r²SCAN+rVV10 run on orthorhombic BaAu2SiTe4 (space group I222, no. 23), (011) face, outermost layer half a layer of Ba, subsurface Te, from the bulk band edges finished: conduction band minimum below the vacuum level = 3.31 eV
r²SCAN run on scheelite-type LiBiF4, (101) face, outermost layer F, subsurface Li, from the bulk band edges finished: conduction band minimum below the vacuum level = 2.45 eV
r²SCAN run on LuYO3 (space group C2), (110) surface, ending in O over YO and Y2O, from the bulk band edges finished: conduction band minimum below the vacuum level = 0.56 eV
HSE06 run on Gd2Si2O7 (space group P-1), (01-1) surface, ending in O over O and GdO, from the bulk band edges finished: conduction band minimum below the vacuum level = 0.95 eV
r²SCAN+rVV10 run on monoclinic AgInTeSe (space group Cc, no. 9), (11-1) face, outermost layer Ag, subsurface Se, from the bulk band edges finished: conduction band minimum below the vacuum level = 5.02 eV
HSE06 run on orthorhombic Cu2SiSe2S (space group Cmc21, no. 36), (310) face, outermost layer Se (out of SiSe2S), subsurface Cu, SiSeS (out of SiSe2S) and Cu, from the bulk band edges finished: conduction band minimum below the vacuum level = 3.78 eV
HSE06 run on monoclinic barium erbium chloride (Ba2ErCl7) (space group P21/c, no. 14), (010) face, outermost layer Cl, subsurface Ba, from the bulk band edges (remark: 4f levels left out) finished: conduction band minimum below the vacuum level = 1.46 eV
r²SCAN+rVV10 run on triclinic Sm(NH2SO3)3·H2O (space group P-1, no. 2), (001) face, outermost layer O (out of SO), subsurface half a layer of O, H, S (out of SO) and N2HO, from the bulk band edges (remark: 4f levels left out) finished: conduction band minimum below the vacuum level = 2.82 eV
HSE06 run on triclinic hafnium zirconium oxide (Hf3ZrO8) (space group P-1, no. 2), (10-2) face, outermost layer 4 O, subsurface 2 O, from the bulk band edges finished: conduction band minimum below the vacuum level = 1.43 eV
r²SCAN run on orthorhombic MgSe2O5 (magnesium diselenite) (space group Pbcn, no. 60), (010) face, outermost layer Mg, subsurface 3 O, 2 Se, 2 O, 2 O, 2 Se, 3 O, Mg and Mg, from the bulk band edges finished: conduction band minimum below the vacuum level = 3.34 eV
HSE06 run on orthorhombic magnesium nickel oxide (Mg2NiO4) (space group Imma, no. 74), (110) face, outermost layer half a layer of Mg, subsurface MgNiO4, from the bulk band edges finished: conduction band minimum below the vacuum level = 4.42 eV
HSE06 run on rhombohedral calcium yttrium zirconium oxide (CaY2ZrO6) (space group R3, no. 146), (11-20) face, outermost layer O, subsurface O and O, from the bulk band edges finished: conduction band minimum below the vacuum level = 1.09 eV